DFT results

When the neutral point defect Vac_S (next to 1 Ga, 1 Mg and 2 Y) in MgYGaS₄ [Imma, #74] (28-atom cell, from the pure elements) is calculated with PBEsol, the formation enthalpy is 2.98 eV. When the neutral point defect Vac_Pd in Ti₆PdIn [Pm3̄, #200] (32-atom cell, from the pure elements) is calculated with r2SCAN, the formation enthalpy is 4.40 eV. When the neutral point defect S_Te (site 1 of 2) in Pd₂Te₂SeS [P2₁, #4] (24-atom cell, from the pure elements) is calculated with r2SCAN+rVV10, the formation enthalpy is -0.41 eV. We ran r2SCAN+rVV10 on the neutral point defect Vac_Sr (site 2 of 2) in Sr₃GeSe₄ [Pmn2₁, #31] (32-atom cell, from the pure elements) (remark: doubtful: it includes the strain energy of another functional's geometry) and found that its formation enthalpy is 6.11 eV. When a neutral Ti vacancy in TiSn2 [Fddd] (36-atom cell, Ti-rich) is calculated with PBEsol, the formation enthalpy is 1.82 eV. When a neutral Sn-on-Ge antisite (site 4 of 4) in SnSi3Ge4 [Fmm2] (32-atom cell, from the pure elements) is calculated with HSE06 (remark: doubtful: it includes the strain energy of another functional's geometry), the formation enthalpy is 0.55 eV. We ran mBEEF on the neutral point defect Iᵢ in AcHgO₆I [P312, #149] (27-atom cell, from the pure elements) (remark: doubtful: it includes the strain energy of another functional's geometry) and found that its formation enthalpy is 3.95 eV. We ran r2SCAN on a neutral Ag-on-Au antisite (site 3 of 4) in Au9Ag2Sn [P4/mmm] (24-atom cell, from the pure elements) and found that its formation enthalpy is -0.10 eV. When the neutral point defect Sb_S (6-fold site) in InSbSTe₂ [P1, #1] (30-atom cell, from the pure elements) is calculated with HSE06+D3(BJ) (remark: doubtful: it includes the strain energy of another functional's geometry), the formation enthalpy is 1.37 eV. When a neutral H interstitial in In5GaS8 [I-4] (28-atom cell, from the pure elements) is calculated with LDA (remark: doubtful: it includes the strain energy of another functional's geometry), the formation enthalpy is 0.42 eV. When the neutral point defect Vac_Ni (12-fold site) in MgNi₃ [P4̄m2, #115] (24-atom cell, Mg-rich) is calculated with SevenNet-l3i5 (machine-learned potential), the formation enthalpy is 0.98 eV. We ran HSE06 on a neutral P vacancy (next to 3 As, 3 Nb and 2 Ta) in Ta2Nb2As5P3 [Cm] (36-atom cell, from the pure elements) (remark: doubtful: it includes the strain energy of another functional's geometry) and found that its formation enthalpy is 2.98 eV. When the neutral point defect Cᵢ in Ba₂SrAg₆ [P3̄1m, #162] (27-atom cell, from the pure elements) is calculated with PBEsol, the formation enthalpy is 3.27 eV. We ran r2SCAN on the neutral point defect Vac_Ge in La₂RhAl₄Ge₂ [C2/m, #12] (36-atom cell, from the pure elements) and found that its formation enthalpy is 2.42 eV. We ran HSE06 on the neutral point defect Vac_Se (site 6 of 7) in MgZn₆Se₇ [R3m, #160] (42-atom cell, from the pure elements) (remark: doubtful: it includes the strain energy of another functional's geometry) and found that its formation enthalpy is 3.75 eV. We ran HSE06 on the neutral point defect Va_Si (next to 2 Ge, 2 Mo and 2 V) in VMo₃Ge₅Si₃ [Pm, #6] (24-atom cell, from the pure elements) (remark: doubtful: it includes the strain energy of another functional's geometry) and found that its formation enthalpy is 3.83 eV. When the neutral point defect Vac_Pd (site 2 of 4) in Ca₂Pd₉Bi [P4/mmm, #123] (24-atom cell, from the pure elements) is calculated with HSE06 (remark: doubtful: it includes the strain energy of another functional's geometry), the formation enthalpy is 1.03 eV. When the neutral point defect Vac_Pd (next to 5 Ga, 2 Ge and 6 Pd) in Pd₄Ga₃Ge [R3, #146] (32-atom cell, from the pure elements) is calculated with HSE06 (remark: doubtful: it includes the strain energy of another functional's geometry), the formation enthalpy is 1.87 eV. We ran HSE06 on the neutral point defect Al_C (site 1 of 2) in Zr₃W₃Al₂C₄ [P3̄m1, #164] (48-atom cell, from the pure elements) (remark: doubtful: it includes the strain energy of another functional's geometry) and found that its formation enthalpy is 5.17 eV. When a neutral Al-on-In antisite (site 2 of 2) in In3AlSb4 [Amm2] (32-atom cell, from the pure elements) is calculated with PBEsol, the formation enthalpy is -0.06 eV. We ran PBEsol on the neutral point defect Ta_Ti in TiTaSb [I4/mmm, #139] (30-atom cell, from the pure elements) and found that its formation enthalpy is 1.11 eV. When a neutral F interstitial in In4GaN5 [R3m] (30-atom cell, from the pure elements) is calculated with HSE06 (remark: doubtful: it includes the strain energy of another functional's geometry), the formation enthalpy is -1.23 eV. We ran r2SCAN on the neutral point defect Vac_In (site 1 of 2) in ScIn₂Al₂N₅ [Cm, #8] (30-atom cell, from the pure elements) and found that its formation enthalpy is 4.60 eV. We ran HSE06 on a neutral Se vacancy (site 1 of 2) in Sc4TeSe3 [Pmmm] (32-atom cell, from the pure elements) (remark: doubtful: it includes the strain energy of another functional's geometry) and found that its formation enthalpy is 3.84 eV. We ran r2SCAN on the neutral point defect Vac_In (next to 3 As and 3 Sb) in In₅As₂Sb₃ [C2/m, #12] (30-atom cell, from the pure elements) and found that its formation enthalpy is 0.46 eV. When the neutral point defect Al_Ga (site 2 of 3) in Ga₃Al₃PSb₅ [Pmm2, #25] (24-atom cell, from the pure elements) is calculated with HSE06 (remark: doubtful: it includes the strain energy of another functional's geometry), the formation enthalpy is -0.25 eV. We ran PBEsol on the neutral point defect Vac_Nb (16-fold site) in Ta₂Nb₄Si₅ [C2/c, #15] (44-atom cell, from the pure elements) and found that its formation enthalpy is 3.23 eV. When the neutral point defect Cᵢ in YNi₄Zn₈ [C2/m, #12] (26-atom cell, from the pure elements) is calculated with HSE06 (remark: doubtful: it includes the strain energy of another functional's geometry), the formation enthalpy is 2.27 eV. We ran rev-vdW-DF2 on the neutral point defect Vac_Zr (site 3 of 3) in Hf₂Zr₅C₇ [R3̄m, #166] (42-atom cell, from the pure elements) (remark: doubtful: it includes the strain energy of another functional's geometry) and found that its formation enthalpy is 9.58 eV. We ran PET-OMat-S (machine-learned potential) on the neutral point defect Vac_Te (site 2 of 2) in La₈PtAs₃Te₄ [R3̄m, #166] (32-atom cell, from the pure elements) and found that its formation enthalpy is 3.94 eV. When the neutral point defect Vac_O (site 3 of 3) in K₂BaCuN₆O₁₂ [Fmmm, #69] (44-atom cell, from the pure elements) is calculated with MACE-MPA-0 (machine-learned potential), the formation enthalpy is 2.24 eV. When a neutral Ir vacancy in CrFe4Ir [F-43m] (24-atom cell, from the pure elements) is calculated with PBEsol (remark: doubtful), the formation enthalpy is 3.68 eV.